Calculated properties

formula  space group  system  theory  result
Cd3Mg2Se3Te2(11-20) slab  No. 160  4.4-Å-thick slab  r2SCAN meta-GGA  IP 6.05 eV
ZnCaBa(1 1 0) slab  No. 129  10.9-Å-thick slab  DFT-LDA  electron work function 1.44 eV